- K2CaZn2Te4 (No. 12): r2SCAN meta-GGA lowest optical phonon at the zone centre (negative if imaginary) 48.31 cm⁻¹, mean electronic relative permittivity 5.430, long-wavelength refractive index (mean over directions) 2.330
- ZrNbAl4 (F-43m), +1% biaxial strain in the (001) plane, other dimensions held: PET-OMat-S (machine-learned potential) lowest optical phonon at the zone centre (negative if imaginary) 126.0 cm⁻¹
- Pd2Si (No. 225): MACE-MPA-0 (machine-learned potential) lowest optical phonon at the zone centre (negative if imaginary) 174.4 cm⁻¹
- Ag2ZnSiSSe3 (No. 8), -2.4% (100) biaxial strain: HSE06 hybrid DFT lowest optical phonon at the zone centre (negative if imaginary) 42.43 cm⁻¹
- CH2As4 (No. 6): r2SCAN+D3(BJ) lowest optical phonon at the zone centre (negative if imaginary) -87.73 cm⁻¹
- B4NAs2Bi (No. 82): r2SCAN meta-GGA lowest optical phonon at the zone centre (negative if imaginary) 162.0 cm⁻¹
- CsLaO2 (No. 166): PET-MAD-S 1.6 (machine-learned potential) lowest optical phonon at the zone centre (negative if imaginary) 52.65 cm⁻¹, mean lattice thermal conductivity at 300 K 5.521 W/(m K), lattice thermal conductivity across the c axis at 300 K 6.146 W/(m K), lattice thermal conductivity along the c axis at 300 K 4.273 W/(m K), mean lattice thermal conductivity at 300 K with a single isotope of each element 5.522 W/(m K)
- CsCl-type CoAl, +4.5% [001]/[110] shear strain: AM05 lowest optical phonon at the zone centre (negative if imaginary) 314.8 cm⁻¹
- VWAuPt (No. 47): HSE12s lowest optical phonon at the zone centre (negative if imaginary) 57.70 cm⁻¹
- CdHgZn2Se4 (No. 8), uniaxially strained by +1% along [100]: PET-MAD-S 1.6+D3(BJ) (machine-learned potential) lowest optical phonon at the zone centre (negative if imaginary) 24.62 cm⁻¹
- MgCd2HgTe4 (No. 111), at 2 GPa: r2SCAN meta-GGA lowest optical phonon at the zone centre (negative if imaginary) 18.19 cm⁻¹
- Al5PSb4 (No. 82), -1.2% (001) biaxial strain: DFT (PBEsol) lowest optical phonon at the zone centre (negative if imaginary) 78.60 cm⁻¹, mean lattice thermal conductivity at 300 K 23.71 W/(m K), lattice thermal conductivity across the c axis at 300 K 23.20 W/(m K), lattice thermal conductivity along the c axis at 300 K 24.74 W/(m K), mean lattice thermal conductivity at 300 K with a single isotope of each element 24.01 W/(m K)
- Mg3SSe2 (Immm), +1% biaxial strain in the (001) plane: r2SCAN meta-GGA lowest optical phonon at the zone centre (negative if imaginary) 110.6 cm⁻¹, mean lattice thermal conductivity at 300 K 5.132 W/(m K), mean lattice thermal conductivity at 300 K with a single isotope of each element 5.206 W/(m K)
- LiAuGe2 (P-6m2): SOGGA lowest optical phonon at the zone centre (negative if imaginary) -60.29 cm⁻¹
- MgScRhSn (No. 216): r2SCAN meta-GGA lowest optical phonon at the zone centre (negative if imaginary) 55.63 cm⁻¹
- half-Heusler TiFeTe: DFT (PBEsol) lowest optical phonon at the zone centre (negative if imaginary) 236.8 cm⁻¹
- In5AlP4Bi2 (No. 156): DFT (PBEsol) lowest optical phonon at the zone centre (negative if imaginary) 13.45 cm⁻¹
- LaRh2Si2C (No. 139), constrained to the LaRh2Si2N lattice: r2SCAN meta-GGA lowest optical phonon at the zone centre (negative if imaginary) 104.4 cm⁻¹
- monoclinic fergusonite LuNbO4: r2SCAN meta-GGA lowest optical phonon at the zone centre (negative if imaginary) 113.5 cm⁻¹
- HfSn3S3Se5 (No. 156): rVV10 lowest optical phonon at the zone centre (negative if imaginary) 14.64 cm⁻¹
- AgZnPO4 (No. 82): HSE06 hybrid DFT lowest optical phonon at the zone centre (negative if imaginary) 74.15 cm⁻¹
- Sr4P2BrI (No. 166): DFT (PBEsol) lowest optical phonon at the zone centre (negative if imaginary) 39.49 cm⁻¹, mean electronic relative permittivity 5.801, long-wavelength refractive index (mean over directions) 2.409
- Li3BN2 (No. 136), at 15 GPa: DFT-LDA lowest optical phonon at the zone centre (negative if imaginary) 61.30 cm⁻¹
- chalcopyrite-type CuPN2, uniaxially strained by -2.4% along [001]: r2SCAN meta-GGA lowest optical phonon at the zone centre (negative if imaginary) 114.6 cm⁻¹, mean electronic relative permittivity 6.027, long-wavelength refractive index (mean over directions) 2.455, birefringence (extraordinary less ordinary index) -0.046
- PbSi2CGe2 (No. 44): r2SCAN meta-GGA lowest optical phonon at the zone centre (negative if imaginary) 47.94 cm⁻¹
- CaAuZn2Si (No. 107): GAM lowest optical phonon at the zone centre (negative if imaginary) 82.30 cm⁻¹
- MoCuAl2 (No. 123): r2SCAN meta-GGA lowest optical phonon at the zone centre (negative if imaginary) 169.0 cm⁻¹
- Sr5MgS6 (No. 12): r2SCAN meta-GGA lowest optical phonon at the zone centre (negative if imaginary) 88.55 cm⁻¹, mean electronic relative permittivity 4.428, long-wavelength refractive index (mean over directions) 2.104
- ZnYScAl (No. 216): SevenNet-0 (machine-learned potential) lowest optical phonon at the zone centre (negative if imaginary) 99.05 cm⁻¹
- Co4ZrTaSi4 (No. 65), -0.8% (001) biaxial strain: PET-MAD-S 1.6 (machine-learned potential) lowest optical phonon at the zone centre (negative if imaginary) 76.10 cm⁻¹
- ZnSiO3 (No. 38): MACE-MPA-0+D3(BJ) (machine-learned potential) lowest optical phonon at the zone centre (negative if imaginary) 72.06 cm⁻¹
- Ca2PdAu (Fm-3m), +1% biaxial strain in the (110) plane: AM05 lowest optical phonon at the zone centre (negative if imaginary) 48.82 cm⁻¹